Calculated properties

O1-nickel dioxide in #164, -0.5% biaxial strain in the (0001) plane / LDA+U (remark: doubtful: it relaxed to a cell whose proportions differ from the given one's by over 8%) / calculated widest gap near the Fermi level: 0.886 eV / calculated gap between filled and empty levels: 0.886 eV
S4Se2W3 in #8, Cl_S defect (site 1 of 4), Cl doping level: 5% / PBE / calculated widest gap near the Fermi level: 0.836 eV / calculated gap between filled and empty levels: 0.000 eV